Task: estimate the rev-vdW-DF2//r2SCAN+rVV10 result for Mo(CO)6 adsorbed on a full inhibitor layer of 1-octanethiol (bound by OctSH → C8H17S* + ½ H2; 6.1 per nm²), less one molecule per cell, on pristine W(110) (1.48 nm² periodic slab model) (remark: not checked against measurements).
Answer: energy change on adsorption of the intact molecule (negative if bound) -0.19 eV

Q: What does transition-state theory on ωB97M-V//r2SCAN+rVV10 give for the reaction Hf(NMe2)4 → HfC8H24N4(H)* (in which the surface's O-H bond parts, with what it took from the surface in brackets; Hf(NMe2)4 = tetrakis(dimethylamido)hafnium) at a full inhibitor layer of butyl(dimethylamino)dimethylsilane (bound by SiMe2(nBu)(NMe2) + H* → SiC6H15* + C2H7N; 2.5 per nm²) on amorphous HfO2 with 6.7 OH per nm² (1.19 nm² cell, gas at 10 Pa) (remark: not checked against measurements; one patch of a glass that a learned potential made; with estimated vibrations)?
A: The Arrhenius activation energy of the surface reaction starting from the adsorbed state at 250 °C is 1.34 eV, the log10[k(250 °C)/s⁻¹] for the adsorbed precursor state reacting is -3.0 and the log10 of the forward rate per site in s⁻¹ at 250 °C, ignoring the reverse reaction is -10.9.

Q: What does transition-state theory on rev-vdW-DF2//r2SCAN+rVV10 give for the reaction Ru(CO)3(dmbd·H)* + H2 → Ru(CO)2(dmbd·H)(H2)* + CO on TiN(111), with a full layer of O in the places of the next N, and H on one O in three, carrying the product of O-H* + Ru(dmbd)(CO)3 → O-Ru(CO)3(dmbd·H)* (0.93 nm² surface unit cell, gas-phase pressure of 10 Pa) (remark: not checked against measurements; includes a rearrangement of the surface)?
A: The Arrhenius activation energy of the surface reaction starting from the adsorbed state at 250 °C is 0.70 eV and the log10[k(250 °C)/s⁻¹] for the adsorbed precursor state reacting is 7.2.

Q: What does transition-state theory on r2SCAN+rVV10 give for the reaction [CH3S]* + Ru(tmm)(CO)3 → [CH3S]Ru(tmm)(CO)2* + CO (Ru(tmm)(CO)3 = tricarbonyl(trimethylenemethane)ruthenium) at a full inhibitor layer of methanethiol (bound by MeSH → CH3S* + ½ H2; 6.1 per nm²) on pristine Cu(111) (1.48 nm² surface unit cell, gas-phase pressure of 10 Pa) (remark: not checked against measurements; an unconfirmed saddle; with estimated vibrations)?
A: The base-10 logarithm of the per-site net rate in s⁻¹ at 150 °C, assuming no competing reactions is -19.2, the base-10 logarithm of the per-site net rate in s⁻¹ at 250 °C, assuming no competing reactions is -15.8 and the base-10 logarithm of the per-site net rate in s⁻¹ at 350 °C, assuming no competing reactions is -13.4.

Q: What does rev-vdW-DF2//r2SCAN+rVV10 give for tricarbonyl(trimethylenemethane)ruthenium adsorbed on a full inhibitor layer of 1-octanethiol (bound by OctSH → C8H17S* + ½ H2; 5.7 per nm²), less one molecule per cell, on pristine Ru(0001) (1.57 nm² periodic slab model) (remark: not checked against measurements; the reference layer relaxed to a lower form)?
A: The energy change on adsorption of the intact molecule (negative if bound) is -0.28 eV.

Task: estimate the optB88-vdW//r2SCAN+rVV10 result for bis(cyclopentadienyl)ruthenium adsorbed on amorphous SiO2 with 4.1 Si-CH3 per nm² (1.45 nm² cell) (remark: not checked against measurements; one patch of a glass that a learned potential made; the slab may have a lower form).
Answer: energy change on adsorption of the intact molecule (negative if bound) -0.68 eV